freestanding ZrO<sub>2</sub> membrane with (001) faces and 5 cation layers, derived from the tetragonal P42/nmc polymorph, orientation given in the axes of a 3.6 × 3.6 × 5.2 Å cell, both faces clean; r2SCAN+rVV10 (remark: not checked against measurements); avg. bond length (cation layer no. 1 from the surface, top/bottom avg.): 2.053 angstrom; avg. bond length (cation layer no. 2 from the surface, top/bottom avg.): 2.113 angstrom; avg. bond length (cation layer no. 3 from the surface, top/bottom avg.): 2.128 angstrom
a free-standing (101) film of 5 cation layers cut from tetragonal (P42/nmc) HfO2, indexed on a 3.6 × 3.6 × 5.2 Å cell, with 4 × (O replaced by 2 F) on each face per 45 Å² cell; r2SCAN+rVV10 (remark: not checked against measurements; it may have no barrier to the lower form; only metastable); avg. bond length (cation layer no. 1 from the surface, top/bottom avg.): 2.089 angstrom; avg. bond length (cation layer no. 2 from the surface, top/bottom avg.): 2.111 angstrom; avg. bond length (cation layer no. 3 from the surface, top/bottom avg.): 2.133 angstrom
freestanding (-101)-oriented monoclinic Hf<sub>0.5</sub>Zr<sub>0.5</sub>O<sub>2</sub> (P21/c) thin film with a thickness of 7 cation layers, alternating Hf/Zr atomic layers, clean surfaces; r2SCAN+rVV10 (remark: not checked against measurements); avg. bond length (cation layer no. 1 from the surface, top/bottom avg.): 2.037 angstrom; avg. bond length (cation layer no. 2 from the surface, top/bottom avg.): 2.130 angstrom; avg. bond length (cation layer no. 3 from the surface, top/bottom avg.): 2.154 angstrom; avg. bond length (cation layer no. 4 from the surface, top/bottom avg.): 2.132 angstrom
isolated slab of 6 cation layers cut parallel to the (100) plane of β-Ga<sub>2</sub>O<sub>3</sub> (space group C2/m), orientation given for a 12.2 × 3.0 × 5.8 Å bulk cell, uncapped film at its equilibrium in-plane lattice constants, areas referred to the as-cut film; r2SCAN+rVV10 (remark: not checked against measurements); avg. bond length (cation layer no. 1 from the surface, top/bottom avg.): 1.913 angstrom; avg. bond length (cation layer no. 2 from the surface, top/bottom avg.): 1.923 angstrom; avg. bond length (cation layer no. 3 from the surface, top/bottom avg.): 1.926 angstrom